Computed values

r2SCAN+rVV10//rev-vdW-DF2 predicts that the reaction Ni(Me-amd)* → Ni* + Me-amd* on Al/Ni-terminated NiAl(110) precovered with 5.3 Al(CH3) per nm² (0.94 nm² cell, Me-amd: N,N'-dimethylacetamidinate) (remark: the same calculation in rev-vdW-DF2 missed its lab check on clean surfaces' barriers; the saddle has no imaginary mode on a rigid slab) has a transition-state destabilization relative to the clean surface, both energies referenced to the gas (positive = less stable) of 0.27 eV.
rev-vdW-DF2 predicts that the reaction Ru(chd)(CO)3* + O* → Ru(cyclo[CH2CHCHCHCHCH])(CO)3* + OH* on Ru(0001) precovered with 5.0 O per nm² (1.59 nm² cell, chd: 1,3-cyclohexadiene) (remark: this method missed its lab check on clean surfaces' barriers; the clean surface's cell may differ in width) has a transition-state destabilization relative to the clean surface, both energies referenced to the gas (positive = less stable) of 0.97 eV.
rev-vdW-DF2 predicts that the dissociation of adsorbed SiH3Cl into adsorbed SiH3 and Cl on O-covered, Si-terminated tetragonal MoSi2(112) (12.1 O nm⁻²) (1.24 nm² cell) (remark: this method missed its lab check on clean surfaces' barriers; the layer has a lower arrangement that the search missed; the surface itself rearranges; may include a further rebuilding of the surface; it binds differently on the clean surface) has a transition-state destabilization relative to the clean surface, both energies referenced to the gas (positive = less stable) of 0.69 eV.
RPBE//rev-vdW-DF2 gives C2H2* → 2 CH* on Si-precovered Rh(111) (15.9 Si/nm²) (1.01 nm² cell) (remark: the clean surface's value is doubtful) a transition-state destabilization relative to the clean surface, both energies referenced to the gas (positive = less stable) of 0.95 eV.
optB88-vdW//rev-vdW-DF2 gives the reaction Ir(acac)3* → Ir(CH3C(O)CC(CH3)O)(acac)2* + H* on Ir(111) precovered with 3.7 NH per nm² (1.61 nm² cell, acac: acetylacetonate) (remark: the same calculation in rev-vdW-DF2 missed its lab check on clean surfaces' barriers; the layer rearranges into a higher form than its reference, and a lower one may exist; the search may have missed a lower arrangement of the layer; it binds differently on the clean surface) a transition-state destabilization relative to the clean surface, both energies referenced to the gas (positive = less stable) of 1.10 eV.
optB88-vdW//rev-vdW-DF2 gives the reaction Cu(acac)2* → Cu(acac)* + acac* on Al-terminated θ-CuAl2(001) precovered with 3.8 CH3 per nm² (1.83 nm² cell, acac: acetylacetonate) (remark: the same calculation in rev-vdW-DF2 missed its lab check on clean surfaces' barriers; the barrier may be far too high, as the path may not begin at the reactant's lowest pose; the surface itself rearranges; the layer rearranges into a higher form than its reference, and a lower one may exist; the search may have missed a lower arrangement of the layer; an earlier saddle may be higher; the clean surface's value is doubtful; it binds differently on the clean surface) a transition-state destabilization relative to the clean surface, both energies referenced to the gas (positive = less stable) of 0.13 eV.
rev-vdW-DF2 predicts that the reaction MoO2(acac)2* → MoO2(CH3C(O)CC(CH3)O)(acac)* + H* on Mo(110) precovered with 11.4 Si per nm² (1.75 nm² cell, acac: acetylacetonate) (remark: this method missed its lab check on clean surfaces' barriers; the barrier may be too high, as the path starts above the reactants' lowest state; it binds differently on the clean surface) has a transition-state destabilization relative to the clean surface, both energies referenced to the gas (positive = less stable) of 3.94 eV.
r2SCAN+rVV10//rev-vdW-DF2 gives the reaction Ru(chd)(CO)3* → Ru(chd)(CO)2* + CO* on Ru/Si-terminated CsCl-type RuSi(110) precovered with 12.9 Si per nm² (1.7 nm² cell, chd: 1,3-cyclohexadiene) (remark: the same calculation in rev-vdW-DF2 missed its lab check on clean surfaces' barriers; the clean surface's value is doubtful; it binds differently on the clean surface) a transition-state destabilization relative to the clean surface, both energies referenced to the gas (positive = less stable) of 0.70 eV.
RPBE//rev-vdW-DF2 gives Cl loss from SiH3Cl* to give SiH3* and Cl* on the Si-terminated (111) facet of C54-type TiSi2 already carrying 8.8 Si adatoms per nm² (1.36 nm² cell) (remark: the clean surface's value is doubtful) a transition-state destabilization relative to the clean surface, both energies referenced to the gas (positive = less stable) of 0.36 eV.
optB88-vdW//rev-vdW-DF2 gives the dissociation of CH2CHCH2* into CH2CHCH* and H* on the Si-terminated CoSi2(111) surface precovered with 16.1 Si atoms/nm² (1.12 nm² cell) (remark: the same calculation in rev-vdW-DF2 missed its lab check on clean surfaces' barriers; the clean surface was searched harder than the layer) a transition-state destabilization relative to the clean surface, both energies referenced to the gas (positive = less stable) of 0.11 eV.
RPBE//rev-vdW-DF2 predicts that the reaction Ni(tmeda)Cl2* → Ni(CH3N(CH2)CH2CH2N(CH3)CH3)Cl2* + H* on Ni/Si-terminated NiSi(111) precovered with 2.6 Si per nm² (1.54 nm² cell, tmeda: tetramethylethylenediamine) (remark: may be bound too weakly, as this method favours another spin; it binds differently on the clean surface) has a transition-state destabilization relative to the clean surface, both energies referenced to the gas (positive = less stable) of 0.29 eV.
RPBE//rev-vdW-DF2 predicts that the reaction Co(CO)2* → Co(CO)* + CO* on Co/Si-terminated CoSi(100) precovered with 8.5 SiCl per nm² (1.17 nm² cell) (remark: the layer rearranges into a higher form than its reference, and a lower one may exist; the search may have missed a lower arrangement of the layer; only an estimate, as no saddle converged; the clean surface's value is doubtful) has a transition-state destabilization relative to the clean surface, both energies referenced to the gas (positive = less stable) of 1.84 eV.